DFT results

At the rev-vdW-DF2 level, the reaction SiH2I2* → SiHI2* + H* on Si-terminated MnP-type RhSi(011) (axes b < a < c) precovered with 4.4 PF3 per nm² (simulation cell of 1.58 nm² in the surface plane) (remark: this method missed its lab check on clean surfaces' barriers; it binds differently on the clean surface; the clean surface's value is doubtful) shows an energy of the transition state less that on the clean surface, both relative to the gas of 1.21 eV.

According to rev-vdW-DF2, the reaction Al(CH3)3* → Al(CH3)2* + CH3* on Al/Sc-terminated Al3Sc(111) precovered with 2.5 acac per nm² (2.03 nm² cell, acac: acetylacetonate) (remark: this method missed its lab check on clean surfaces' barriers; the layer rearranges into a higher form than its reference, and a lower one may exist; it binds differently on the clean surface; the clean surface's cell may differ in width) has an energy of the transition state less that on the clean surface, both relative to the gas of 0.57 eV.

According to optB88-vdW//rev-vdW-DF2, the reaction AlH(CH3)2* → AlH(CH3)* + CH3* on Al/Rh-terminated RhAl(110) precovered with 3.0 PF3 per nm² (1.01 nm² cell) (remark: the same calculation in rev-vdW-DF2 missed its lab check on clean surfaces' barriers; the layer rearranges into a higher form than its reference, and a lower one may exist; the clean surface's value is doubtful) has an energy of the transition state less that on the clean surface, both relative to the gas of 0.23 eV.

According to rev-vdW-DF2, the reaction SiH3Cl* → SiH2Cl* + H* on Si-terminated CoSi2(111) precovered with 1.3 iPr-amd per nm² (1.49 nm² cell, iPr-amd: N,N'-diisopropylacetamidinate) (remark: this method missed its lab check on clean surfaces' barriers; the clean surface's cell may differ in width; DFT didn't follow the whole path; the clean surface's value is doubtful; it binds differently on the clean surface) has an energy of the transition state less that on the clean surface, both relative to the gas of 0.15 eV.

At the RPBE//rev-vdW-DF2 level, the splitting of surface-bound Ni(CH2CHCH2)2 into adsorbed Ni(CH2CHCH2)(CH2CCH2) and one hydrogen adatom on the silicon-terminated (111) face of NiSi2 precovered with 7.8 chlorine atoms per square nanometer (simulation cell of 1.15 nm² in the surface plane) (remark: the surface itself rearranges; the layer rearranges into a higher form than its reference, and a lower one may exist; it binds differently on the clean surface) shows an energy of the transition state less that on the clean surface, both relative to the gas of 4.11 eV.

According to RPBE//rev-vdW-DF2, the reaction Ni(CH2CHCH2)(Cp)* → Ni(Cp)* + CH2CHCH2* on Al/Ni-terminated NiAl(110) precovered with 10.7 H per nm² (simulation cell of 0.94 nm² in the surface plane) (remark: DFT didn't follow the whole path; the clean surface's value is doubtful) has an energy of the transition state less that on the clean surface, both relative to the gas of -0.72 eV.

According to RPBE//rev-vdW-DF2, bond cleavage in Si3H8* yielding SiH3SiHSiH3* and H* on the Co/Si-terminated (100) facet of CoSi decorated with Si adatoms at 13.7 nm⁻² (simulation cell of 1.17 nm² in the surface plane) (remark: it binds differently on the clean surface; the clean surface's value is doubtful) has an energy of the transition state less that on the clean surface, both relative to the gas of 2.63 eV.

According to optB88-vdW//rev-vdW-DF2, the reaction TiCl4* → TiCl3* + Cl* on Si-terminated C54-TiSi2(111) precovered with 3.7 N(CH3)2 per nm² (1.36 nm² cell) (remark: the same calculation in rev-vdW-DF2 missed its lab check on clean surfaces' barriers; the surface itself rearranges; the layer rearranges into a higher form than its reference, and a lower one may exist; it binds differently on the clean surface) has an energy of the transition state less that on the clean surface, both relative to the gas of 0.96 eV.

At the r2SCAN+rVV10//rev-vdW-DF2 level, the reaction Ru(Me-amd)2(CO)2* → Ru(Me-amd)(CO)2* + Me-amd* on Ru(0001) precovered with 5.0 O per nm² (1.59 nm² cell, Me-amd: N,N'-dimethylacetamidinate) (remark: the same calculation in rev-vdW-DF2 missed its lab check on clean surfaces' barriers; the clean surface was searched harder than the layer) shows an energy of the transition state less that on the clean surface, both relative to the gas of 1.10 eV.

According to rev-vdW-DF2, the reaction Al(CH3)2Cl* → Al(CH3)Cl* + CH3* on Al-terminated Al3Ta(110) precovered with 8.6 CH3O per nm² (1.4 nm² cell) (remark: this method missed its lab check on clean surfaces' barriers; the layer has a lower arrangement that the search missed; the surface itself rearranges; the layer rearranges into a higher form than its reference, and a lower one may exist; the clean surface was searched harder than the layer; it binds differently on the clean surface; the clean surface's value is doubtful) has an energy of the transition state less that on the clean surface, both relative to the gas of 2.32 eV.

According to RPBE//rev-vdW-DF2, the MoSi2(112) surface reaction MoCl5* → MoCl4* + Cl* (tetragonal structure, Si-terminated slab, 6.5 at./nm² of preadsorbed Cl) (simulation cell of 1.24 nm² in the surface plane) (remark: the barrier may be far too high, as the path may not begin at the reactant's lowest pose; the saddle has no imaginary mode on a rigid slab; the surface itself rearranges; the layer rearranges into a higher form than its reference, and a lower one may exist; may include a further rebuilding of the surface; the saddle is mainly another motion than the bond's breaking; it binds differently on the clean surface; further bonds break past the saddle) has an energy of the transition state less that on the clean surface, both relative to the gas of 5.78 eV.

At the rev-vdW-DF2 level, the reaction AlH3(N(CH3)3)* → AlH3* + N(CH3)3* on Al-terminated RuAl(100) precovered with 2.5 (EtCp) per nm² (simulation cell of 1.61 nm² in the surface plane) (remark: this method missed its lab check on clean surfaces' barriers; the barrier may be too high, as the path starts above the reactants' lowest state; the layer rearranges into a higher form than its reference, and a lower one may exist; the search may have missed a lower arrangement of the layer; only an estimate, as no saddle converged; the clean surface's cell may differ in width) shows an energy of the transition state less that on the clean surface, both relative to the gas of 0.49 eV.

At the RPBE//rev-vdW-DF2 level, NH3* + Cl* → NH2* + HCl* over Rh(211) at an Cl precoverage of 5.6 per nm² (simulation cell of 1.07 nm² in the surface plane) (remark: the layer rearranges into a higher form than its reference, and a lower one may exist; the clean surface's value is doubtful) shows an energy of the transition state less that on the clean surface, both relative to the gas of 0.72 eV.

At the rev-vdW-DF2 level, (CH3)2NNH2* → CH3N(CH2)NH2* + H* on acac-precovered Ir(111) (3.1 acac/nm²) (1.61 nm² cell, acac: acetylacetonate) (remark: this method missed its lab check on clean surfaces' barriers; the layer has a lower arrangement that the search missed; the layer rearranges into a higher form than its reference, and a lower one may exist; the search may have missed a lower arrangement of the layer; it binds differently on the clean surface; the clean surface's cell may differ in width) shows an energy of the transition state less that on the clean surface, both relative to the gas of 1.66 eV.

According to RPBE//rev-vdW-DF2, CH3C(O)CHC(CH2)O(ads) → CH3C(O)CHCCH2(ads) + O(ads) on Si-terminated IrSi(011), axes b < a < c, at an Si precoverage of 15.3 nm⁻² (simulation cell of 1.57 nm² in the surface plane) (remark: the barrier may be too high, as the path starts above the reactants' lowest state; the surface itself rearranges; the layer is metastable) has an energy of the transition state less that on the clean surface, both relative to the gas of -0.11 eV.

At the rev-vdW-DF2 level, MoOF4* dissociation to MoOF3* + F* on CH3/Mo(110) with 7.1 CH3 species/nm² (simulation cell of 1.12 nm² in the surface plane) (remark: this method missed its lab check on clean surfaces' barriers; the barrier may be too high, as the path starts above the reactants' lowest state; the layer rearranges into a higher form than its reference, and a lower one may exist) shows an energy of the transition state less that on the clean surface, both relative to the gas of 2.05 eV.